DFT results

| formula | symmetry | functional | result |
|---|---|---|---|
| CaNi4B | P6/mmm | r2SCAN | Ca c-axis RMS displacement at 298 K 0.086 Å; rms displacement of Ca perpendicular to c at 298 K 0.088 Å; Ni c-axis RMS displacement at 298 K 0.073 Å; rms displacement of Ni perpendicular to c at 298 K 0.089 Å; B c-axis RMS displacement at 298 K 0.072 Å; rms displacement of B perpendicular to c at 298 K 0.081 Å |
| hexagonal LiMg(NH3)2(BH4)3 | #176 | r2SCAN | Li c-axis RMS displacement at 298 K 0.245 Å; rms displacement of Li perpendicular to c at 298 K 0.198 Å; Mg c-axis RMS displacement at 298 K 0.148 Å; rms displacement of Mg perpendicular to c at 298 K 0.140 Å; B c-axis RMS displacement at 298 K 0.168 Å; rms displacement of B perpendicular to c at 298 K 0.148 Å |
| tetragonal Sr2Ca2Bi2O | #139 | r2SCAN+rVV10 | O c-axis RMS displacement at 298 K 0.136 Å; rms displacement of O perpendicular to c at 298 K 0.089 Å |
| trigonal Cs3GdSb2O6 | #164 | r2SCAN | Cs c-axis RMS displacement at 298 K 0.126 Å; rms displacement of Cs perpendicular to c at 298 K 0.117 Å; Gd c-axis RMS displacement at 298 K 0.098 Å; rms displacement of Gd perpendicular to c at 298 K 0.076 Å; Sb c-axis RMS displacement at 298 K 0.092 Å; rms displacement of Sb perpendicular to c at 298 K 0.083 Å |
| rhombohedral RbIn(SeO4)2 | #148 | r2SCAN | Rb c-axis RMS displacement at 298 K 0.205 Å; rms displacement of Rb perpendicular to c at 298 K 0.147 Å; In c-axis RMS displacement at 298 K 0.125 Å; rms displacement of In perpendicular to c at 298 K 0.095 Å; Se c-axis RMS displacement at 298 K 0.117 Å; rms displacement of Se perpendicular to c at 298 K 0.096 Å |
| orthorhombic CaMoO3 | #62 | r2SCAN+U | O a-axis RMS displacement at 298 K 0.079 Å; RMS atomic displacement (O, b axis, 298 K) 0.082 Å; O c-axis RMS displacement at 298 K 0.080 Å |
| triclinic Cr(SeO3)F | #2 | r2SCAN+U | O a-axis RMS displacement at 298 K 0.105 Å; RMS atomic displacement (O, b axis, 298 K) 0.089 Å; O c-axis RMS displacement at 298 K 0.081 Å; F a-axis RMS displacement at 298 K 0.066 Å; RMS atomic displacement (F, b axis, 298 K) 0.109 Å; F c-axis RMS displacement at 298 K 0.119 Å |
| orthorhombic SrCa3Se4 | #65 | r2SCAN+rVV10 | Se a-axis RMS displacement at 298 K 0.091 Å; RMS atomic displacement (Se, b axis, 298 K) 0.091 Å; Se c-axis RMS displacement at 298 K 0.091 Å |
| BaCu2O2 | I41/amd | r2SCAN | Ba c-axis RMS displacement at 298 K 0.096 Å; rms displacement of Ba perpendicular to c at 298 K 0.109 Å; Cu c-axis RMS displacement at 298 K 0.139 Å; rms displacement of Cu perpendicular to c at 298 K 0.116 Å; O c-axis RMS displacement at 298 K 0.106 Å; rms displacement of O perpendicular to c at 298 K 0.127 Å |
| orthorhombic InGaAlSb3 | #44 | r2SCAN+rVV10 | Al a-axis RMS displacement at 298 K 0.108 Å; RMS atomic displacement (Al, b axis, 298 K) 0.111 Å; Al c-axis RMS displacement at 298 K 0.111 Å; Sb a-axis RMS displacement at 298 K 0.105 Å; RMS atomic displacement (Sb, b axis, 298 K) 0.104 Å; Sb c-axis RMS displacement at 298 K 0.106 Å |
| orthorhombic MgZnPtO4 | #74 | r2SCAN | Pt a-axis RMS displacement at 298 K 0.055 Å; RMS atomic displacement (Pt, b axis, 298 K) 0.046 Å; Pt c-axis RMS displacement at 298 K 0.053 Å; O a-axis RMS displacement at 298 K 0.072 Å; RMS atomic displacement (O, b axis, 298 K) 0.066 Å; O c-axis RMS displacement at 298 K 0.071 Å |
| monoclinic CrOSe | #12 | r2SCAN | Cr a-axis RMS displacement at 298 K 0.070 Å; RMS atomic displacement (Cr, b axis, 298 K) 0.071 Å; Cr c-axis RMS displacement at 298 K 0.061 Å; O a-axis RMS displacement at 298 K 0.078 Å; RMS atomic displacement (O, b axis, 298 K) 0.080 Å; O c-axis RMS displacement at 298 K 0.063 Å |
| WC-type RuB | - | r2SCAN | Ru c-axis RMS displacement at 298 K 0.042 Å; rms displacement of Ru perpendicular to c at 298 K 0.045 Å; B c-axis RMS displacement at 298 K 0.062 Å; rms displacement of B perpendicular to c at 298 K 0.067 Å |
| orthorhombic CaMn2PN | #63 | r2SCAN | P a-axis RMS displacement at 298 K 0.071 Å; RMS atomic displacement (P, b axis, 298 K) 0.079 Å; P c-axis RMS displacement at 298 K 0.072 Å; N a-axis RMS displacement at 298 K 0.087 Å; RMS atomic displacement (N, b axis, 298 K) 0.071 Å; N c-axis RMS displacement at 298 K 0.080 Å |
| herbertsmithite (Cu3Zn(OH)6Cl2) | - | r2SCAN | Cu c-axis RMS displacement at 298 K 0.105 Å; rms displacement of Cu perpendicular to c at 298 K 0.092 Å; Zn c-axis RMS displacement at 298 K 0.083 Å; rms displacement of Zn perpendicular to c at 298 K 0.110 Å; O c-axis RMS displacement at 298 K 0.107 Å; rms displacement of O perpendicular to c at 298 K 0.095 Å |
| tetragonal SnGeVO6 | #102 | r2SCAN+U | O c-axis RMS displacement at 298 K 0.060 Å; rms displacement of O perpendicular to c at 298 K 0.070 Å |
| triclinic MgCrV(PO4)2F2 | #2 | r2SCAN+U | Mg a-axis RMS displacement at 298 K 0.082 Å; RMS atomic displacement (Mg, b axis, 298 K) 0.063 Å; Mg c-axis RMS displacement at 298 K 0.095 Å; Cr a-axis RMS displacement at 298 K 0.062 Å; RMS atomic displacement (Cr, b axis, 298 K) 0.056 Å; Cr c-axis RMS displacement at 298 K 0.070 Å |
| triclinic YSc3(BO3)4 | #2 | r2SCAN | Y a-axis RMS displacement at 298 K 0.077 Å; RMS atomic displacement (Y, b axis, 298 K) 0.069 Å; Y c-axis RMS displacement at 298 K 0.071 Å; Sc a-axis RMS displacement at 298 K 0.068 Å; RMS atomic displacement (Sc, b axis, 298 K) 0.068 Å; Sc c-axis RMS displacement at 298 K 0.069 Å |
| tetragonal Ba9Ge4O | #87 | r2SCAN | Ba c-axis RMS displacement at 298 K 0.147 Å; rms displacement of Ba perpendicular to c at 298 K 0.152 Å; Ge c-axis RMS displacement at 298 K 0.123 Å; rms displacement of Ge perpendicular to c at 298 K 0.129 Å; O c-axis RMS displacement at 298 K 0.122 Å; rms displacement of O perpendicular to c at 298 K 0.120 Å |
| Y3BiO3 | C2/m | r2SCAN | Y a-axis RMS displacement at 298 K 0.079 Å; RMS atomic displacement (Y, b axis, 298 K) 0.071 Å; Y c-axis RMS displacement at 298 K 0.085 Å; Bi a-axis RMS displacement at 298 K 0.081 Å; RMS atomic displacement (Bi, b axis, 298 K) 0.081 Å; Bi c-axis RMS displacement at 298 K 0.085 Å |
| tetragonal YB4 | #127 | r2SCAN | Y c-axis RMS displacement at 298 K 0.066 Å; rms displacement of Y perpendicular to c at 298 K 0.060 Å; B c-axis RMS displacement at 298 K 0.065 Å; rms displacement of B perpendicular to c at 298 K 0.060 Å |
| monoclinic NaSmCoWO6 | #4 | r2SCAN+U | Co a-axis RMS displacement at 298 K 0.069 Å; RMS atomic displacement (Co, b axis, 298 K) 0.071 Å; Co c-axis RMS displacement at 298 K 0.068 Å; W a-axis RMS displacement at 298 K 0.059 Å; RMS atomic displacement (W, b axis, 298 K) 0.059 Å; W c-axis RMS displacement at 298 K 0.058 Å |
| orthorhombic Ba4Gd2Cd3S10 | #36 | r2SCAN+rVV10 | Cd a-axis RMS displacement at 298 K 0.108 Å; RMS atomic displacement (Cd, b axis, 298 K) 0.144 Å; Cd c-axis RMS displacement at 298 K 0.118 Å; S a-axis RMS displacement at 298 K 0.097 Å; RMS atomic displacement (S, b axis, 298 K) 0.106 Å; S c-axis RMS displacement at 298 K 0.106 Å |
| orthorhombic Ag6SnTe4 | #42 | r2SCAN+rVV10 | Ag a-axis RMS displacement at 298 K 0.169 Å; RMS atomic displacement (Ag, b axis, 298 K) 0.190 Å; Ag c-axis RMS displacement at 298 K 0.165 Å; Sn a-axis RMS displacement at 298 K 0.173 Å; RMS atomic displacement (Sn, b axis, 298 K) 0.131 Å; Sn c-axis RMS displacement at 298 K 0.184 Å |